HSE06 predicts that the (11-20) face of rhombohedral Hf<sub>2</sub>TiNbN<sub>4</sub> in R3m, no. 160 (4.7-Å-thick slab) has a calculated VBM–CBM gap of 0.00 eV.

HISS predicts that orthorhombic Sr<sub>2</sub>Ag in Pnma, no. 62 has a calculated VBM–CBM gap of 0.00 eV.

r2SCAN+rVV10 predicts that an ultrathin sheet of monoclinic zinc molybdate in C2/c, no. 15 (1 layer thick) has a calculated VBM–CBM gap of 3.35 eV. Experimentally, bulk ZnMoO4 (wolframite, P2/c) has a band gap of 3.22 eV.

PBEsol gives the (11-20) surface of CoPt3Ni3 in R3m (6.6 Å film) a calculated VBM–CBM gap of 0.00 eV.

AM05 predicts that the (11-20) face of rhombohedral LaRuCo<sub>2</sub> in R3m, no. 160 (8.3-Å-thick slab) has a calculated VBM–CBM gap of 0.00 eV.

HISS predicts that the (10-10) face of hexagonal BaSr<sub>2</sub>Ag<sub>6</sub> in P6/mmm, no. 191 (21.4-Å-thick slab) has a calculated VBM–CBM gap of 0.00 eV.

HISS gives a (001) surface slab of Ti<sub>3</sub>Ni (~8 Å thick) a calculated VBM–CBM gap of 0.00 eV.

PBEsol predicts that the (100) face of tetragonal rubidium calcium chloride in I4/mcm, no. 140 (11.0-Å-thick slab) has a calculated VBM–CBM gap of 4.90 eV.